{"compound": "amorphous In-Zn-O with In:Zn = 1:3", "system": "O atom (of a hydroxyl; neighbours Zn at 2.05 Å (which has 4 O), Zn at 2.09 Å (4 O), Zn at 2.13 Å (5 O); H at 0.968 Å; 0.97 Å from the defect) at interstitial H (charge +1; as a hydroxyl; nearest metals Zn at 2.3 Å, Zn at 2.4 Å, Zn at 2.5 Å, Zn at 2.6 Å and Zn at 2.7 Å)", "method": "DFT-r2SCAN", "remark": "not checked against measurements; a learned potential made the glass; without the cell's charged background, about 0.2 eV higher per unit of positive charge; with the core hole its sign may differ", "O 1s binding energy shift in the initial-state approximation, relative to the O mean in the pristine film [eV]": 0.66, "initial-state contribution to the O 1s binding energy shift, referenced to the same atom with no defect present [eV]": 1.12}
{"compound": "am-Ga₂O₃", "system": "O atom (neighbours Ga at 1.83 Å (which has 4 O), Ga at 1.92 Å (5 O), Ga at 1.99 Å (3 O); 3.23 Å from the defect) at an O vacancy (charge 0; the missing O was bonded to 3 Ga; nearest metals Ga at 1.6 Å, Ga at 1.6 Å, Ga at 3.0 Å, Ga at 3.1 Å and Ga at 3.8 Å)", "method": "DFT-r2SCAN", "remark": "not checked against measurements; a learned potential made the glass; with the core hole its sign may differ", "O 1s binding energy shift in the initial-state approximation, relative to the O mean in the pristine film [eV]": 0.44, "initial-state contribution to the O 1s binding energy shift, referenced to the same atom with no defect present [eV]": -0.39}
{"compound": "InGaZnO₄ (amorphous, low density, 5.24 g/cm³)", "system": "O atom (bonded to 1 In, 1 Ga and 1 Zn; 3.40 Å from the defect) at an O vacancy (charge 0; the missing O was bonded to 2 In and 1 Zn; nearest metals In at 1.8 Å, Zn at 2.1 Å, In at 2.5 Å, Ga at 3.1 Å and Ga at 3.6 Å)", "method": "DFT-r2SCAN", "remark": "not checked against measurements; a learned potential made the glass; with the core hole its sign may differ", "O 1s binding energy shift in the initial-state approximation, relative to the O mean in the pristine film [eV]": -0.49, "initial-state contribution to the O 1s binding energy shift, referenced to the same atom with no defect present [eV]": 0.20}
{"compound": "amorphous In-Ga-O with In:Ga = 3:1", "system": "O atom (bonded to 2 In and 1 Ga; 3.19 Å from the defect) at an O vacancy holding one H (charge +1; as H on metal; the missing O was bonded to 3 In and 1 Ga; nearest metals In at 2.1 Å, In at 2.4 Å, In at 2.5 Å, Ga at 3.2 Å and Ga at 3.4 Å)", "method": "DFT-r2SCAN", "remark": "not checked against measurements; a learned potential made the glass; includes a lasting rearrangement of the glass; without the cell's charged background, about 0.2 eV higher per unit of positive charge; with the core hole its sign may differ", "O 1s binding energy shift in the initial-state approximation, relative to the O mean in the pristine film [eV]": -0.18, "initial-state contribution to the O 1s binding energy shift, referenced to the same atom with no defect present [eV]": -0.23}